Calculated properties

Within r2SCAN + spin-orbit coupling, trigonal O1 Zn1 [P3m1, trigonal] (remark: The undoped crystal's own electrons and holes change the coefficient by 10 μV/K or more up to 10¹⁸ per cm³ at 900 K, and the second set's often at heavier doping and lower temperature too. Those values hang on the gap, and on giving electrons and holes the same relaxation time. r2SCAN usually makes a gap too narrow. HSE06 gives these bands a gap of 2.44 eV) is found to have a undoped conductivity over relaxation time (a, 600 K) of 0.00011 ×10¹⁸ per Ω m s and a undoped conductivity over relaxation time (c, 600 K) of 0.00010 ×10¹⁸ per Ω m s.

Within HSE06 + spin-orbit coupling, orthorhombic Cd1 Cu2 Ge1 S2 Se2 [Fmm2, orthorhombic] is found to have a undoped conductivity over relaxation time (600 K) of 3.9e-05 ×10¹⁸ per Ω m s and a undoped conductivity over relaxation time (900 K) of 0.0036 ×10¹⁸ per Ω m s.

Within r2SCAN + spin-orbit coupling, TiNb2O7 [Cm] (remark: The holes are so heavy that they may hop rather than move in bands, which the calculation assumes) is found to have a undoped conductivity over relaxation time (best conducting, 900 K) of 0.00020 ×10¹⁸ per Ω m s, a undoped conductivity over relaxation time (second, 900 K) of 4.1e-05 ×10¹⁸ per Ω m s and a undoped conductivity over relaxation time (third, 900 K) of 1.3e-05 ×10¹⁸ per Ω m s.

Within HSE06 + spin-orbit coupling, In2Se3 [P-3m1] is found to have a undoped conductivity over relaxation time (a, 300 K) of 7.3e-05 ×10¹⁸ per Ω m s and a undoped conductivity over relaxation time (c, 300 K) of 8.4e-05 ×10¹⁸ per Ω m s.

Within HSE06 + spin-orbit coupling, AuSb2S2 [P21/m] is found to have a undoped conductivity over relaxation time (second, 300 K) of 67 ×10¹⁸ per Ω m s.

orthorhombic Ca5 S1 Te4 [Immm, orthorhombic] was studied in HSE06 + spin-orbit coupling, where its undoped conductivity over relaxation time (900 K) equals 2.3e-05 ×10¹⁸ per Ω m s.

orthorhombic C1 N2 O1 Sn2 [Pccn, orthorhombic] was studied in HSE06 + spin-orbit coupling, where its undoped conductivity over relaxation time (a, 900 K) equals 2.3e-05 ×10¹⁸ per Ω m s, its undoped conductivity over relaxation time (b, 900 K) equals 3e-05 ×10¹⁸ per Ω m s and its undoped conductivity over relaxation time (c, 900 K) equals 1.2e-05 ×10¹⁸ per Ω m s.

AgCu2SbS4 [I-42m] was studied in HSE06 + spin-orbit coupling, where its undoped conductivity over relaxation time (a, 600 K) equals 0.0026 ×10¹⁸ per Ω m s, its undoped conductivity over relaxation time (a, 900 K) equals 0.054 ×10¹⁸ per Ω m s, its undoped conductivity over relaxation time (c, 600 K) equals 0.0034 ×10¹⁸ per Ω m s and its undoped conductivity over relaxation time (c, 900 K) equals 0.067 ×10¹⁸ per Ω m s.